First-principles data

HSE06 run on Al2InSb3 (Cc, #9) finished: calculated E_gap = 1.62 eV
r²SCAN shifted to the HSE06 gap + spin-orbit coupling run on Bi14Br16Pd (P-1, #2) finished: refractive index in the long-wavelength limit = 2.85, electronic dielectric constant = 8.10, 589 nm refractive index = 3.51, long-wavelength birefringence = 0.152, refractive-index anisotropy at 589 nm = 0.501, E_onset (direct absorption, α = 1/μm) = 1.38 eV
r2SCAN run on Sr2Pd4InSn3 (P-4m2) finished: ħω_p = 4.75 eV, √⟨v_F²⟩ = 6.30 ×10⁵ m/s, interconnect figure of merit ρλ = 14.2 ×10⁻¹⁶ Ω m², minimum unscreened plasma frequency = 3.82 eV, largest principal plasma frequency = 5.16 eV, product of bulk resistivity and mean free path (ρ0λ) along the optimal axis = 11.6 ×10⁻¹⁶ Ω m²
r2SCAN run on Ag5AuY6 (Cmmm, #65) finished: L* value = 70, CIELAB red-green coordinate a* = 7, b* = 10, C* value in CIELAB color space = 12
r²SCAN+rVV10 run on NaTlIBr (R3m) finished: magnitude of the Br quadrupole coupling constant = 2.87 MHz, position of the highest-frequency peak in the bromine NQR spectrum = 1.44 MHz
r2SCAN run on GaInLaY (P4mm, #99) finished: ρλ figure of merit along the worst transport axis = 25.4 ×10⁻¹⁶ Ω m²
r²SCAN+rVV10 run on La5Te5S2 (C2/m) finished: ρλ figure of merit along the worst transport axis = 219 ×10⁻¹⁶ Ω m²
r2SCAN run on Zr3Mn8Al (P3m1) finished: shear modulus μ = 66.7 GPa, elastic modulus (E) = 155 GPa, Poisson ratio = 0.17, density = 6.47 g cm⁻³, bulk modulus of elasticity = 77.4 GPa, universal elastic anisotropy (AU) = 0.07
r²SCAN+rVV10 run on F2O6PtS2 (P-3, #147) finished: mean atomic volume = 13.7 Å³/atom
r2SCAN run on CaLa2Pd2 (P4/mbm) finished: mean atomic volume = 27.1 Å³/atom
r²SCAN+U run on CoNbO7Sr3 (Cm, #8) finished: ΔE to next VB (same spin) = 0.52 eV
r2SCAN run on half-Heusler BiHfIr, 193Ir Mössbauer resonance finished: Ir IS vs. Ir metal = 0.37 mm/s, Ir quadrupole splitting = 0.00 mm/s
r2SCAN run on GaHf2Zr (P4/mmm, #123) finished: small-sphere absorption in water over the 400–700 nm range = 14 μm²/μm³, small-sphere absorption in water over the 700–1350 nm range = 3.9 μm²/μm³
r²SCAN+U run on chromous oxide (Cccm, #66) finished: magnetic moment = 0.00 μB/atom
r2SCAN run on Ir2ScSi2 (P4/nmm, #129) finished: closest Ir–Si contact distance = 2.31 Å, closest Sc–Ir contact distance = 3.06 Å
r2SCAN run on GaLa12Ni5 (Immm, #71) finished: ħω_p = 2.05 eV, √⟨v_F²⟩ = 2.35 ×10⁵ m/s, interconnect figure of merit ρλ = 29.6 ×10⁻¹⁶ Ω m², minimum unscreened plasma frequency = 1.98 eV, largest principal plasma frequency = 2.12 eV, product of bulk resistivity and mean free path (ρ0λ) along the optimal axis = 27.1 ×10⁻¹⁶ Ω m²
r²SCAN+rVV10 run on CuLa4Te3 (Cmmm, #65) finished: per-atom electron population of the occupied La(5d) states = 2.2, La 5d-band center vs. EF (occupied states) = -2.32 eV, per-atom electron population of the occupied La(4f) states = 0.2, La 4f-band center vs. EF (occupied states) = -2.15 eV, per-atom electron population of the occupied Cu(3d) states = 9.7, Cu 3d-band center vs. EF (occupied states) = -3.01 eV
r2SCAN run on CGe2Mn6N (P-4m2, #115) finished: electric field gradient Vzz at N = -0.63 ×10²¹ V/m², asymmetry parameter η of the N EFG tensor = 0.00, magnitude of the N quadrupole coupling constant = 0.310 MHz, position of the highest-frequency peak in the nitrogen NQR spectrum = 0.232 MHz
r²SCAN+rVV10 shifted to the HSE06 gap run on CeRbS4Ti (P21/m, #11) finished: E_onset (direct absorption, α = 1/μm) = 3.13 eV, calculated onset energy in excess of the band gap Eg = 0.01 eV, E_onset (direct absorption, α = 10/μm) = 4.86 eV, absorption coefficient at 589 nm from direct transitions = 0.00 per μm, ideal solar cell efficiency η (thickness L = 0.5 μm, direct absorption) = 2.1 %
r2SCAN run on NaO5SbTi (C2/c, #15) finished: closest Ti–O contact distance = 1.81 Å, closest Sb–O contact distance = 1.95 Å, closest Na–O contact distance = 2.30 Å
r2SCAN run on NSc2Si2Y2 (I4/mmm, #139) finished: unscreened Drude plasma energy = 2.20 eV, smallest principal Drude plasma energy ħω_p = 2.06 eV, energy of the lowest plasmon mode = 14.62 eV, solar absorptance of an opaque sample = 55 %, light transmittance τv of a 10 nm layer = 29 %, hyperbolic bandwidth = 0.00 eV
r²SCAN+U run on BaF12Fe3Tl2 (C2/m, #12) finished: avg. Bader charge (Tl) = 0.90 e, avg. Bader charge (Ba) = 1.74 e, avg. Bader charge (Fe) = 1.96 e, avg. Bader charge (F) = -0.78 e
HSE06 run on Rb3AuCl2 (I4/mmm) finished: calculated E_gap = 3.38 eV
r²SCAN+rVV10 run on OPuS2Sb (P21/m, #11) finished: mean atomic volume = 19.7 Å³/atom
r²SCAN shifted to the HSE06 gap run on BaCaO7Ta2 (Immm, #71) finished: refractive index in the long-wavelength limit = 2.02, electronic dielectric constant = 4.06, 589 nm refractive index = 2.06, long-wavelength birefringence = 0.048, refractive-index anisotropy at 589 nm = 0.050, V-number = 32
r2SCAN run on CrHf3S6 (R-3, #148) finished: magnetic moment = 0.00 μB/atom
r²SCAN+U shifted to the HSE06 gap run on Ba8Mn8O21 (Pm, #6) finished: refractive index in the long-wavelength limit = 2.21, electronic dielectric constant = 4.89, 589 nm refractive index = 2.35, long-wavelength birefringence = 0.079, refractive-index anisotropy at 589 nm = 0.099, E_onset (direct absorption, α = 1/μm) = 2.66 eV
r2SCAN run on Y2ScGaC (P4/mmm) (remark: metallic, and in good metals electrons carry most of the heat) finished: B/G ratio = 1.20, P-wave velocity VP = 6.34 km s⁻¹, transverse acoustic velocity = 3.99 km s⁻¹, average sound speed v_avg = 4.39 km s⁻¹, T_Debye = 472 K, κph,min = 1.0 W/m·K
r2SCAN run on Ga2TeY2 (R-3m, #166) finished: per-atom electron population of the occupied Y(4d) states = 2.1, Y 4d-band center vs. EF (occupied states) = -2.66 eV, per-atom electron population of the occupied Ga(4s) states = 1.0, Ga 4s-band center vs. EF (occupied states) = -7.05 eV, per-atom electron population of the occupied Ga(4p) states = 2.4, Ga 4p-band center vs. EF (occupied states) = -2.90 eV
r2SCAN run on SrLa2Ag3 (P4/mmm) finished: shear modulus μ = 18.5 GPa, elastic modulus (E) = 48.6 GPa, Poisson ratio = 0.32, density = 6.70 g cm⁻³, bulk modulus of elasticity = 44.5 GPa, universal elastic anisotropy (AU) = 0.07
r2SCAN run on TlAgSnS3 (Pnma) finished: mean Tl Bader volume = 30.0 Å3, mean Ag Bader volume = 20.9 Å3, mean Sn Bader volume = 15.1 Å3, mean S Bader volume = 25.9 Å3
HSE06 run on F5MgV (C2/c, #15) finished: calculated minimum direct band gap = 3.72 eV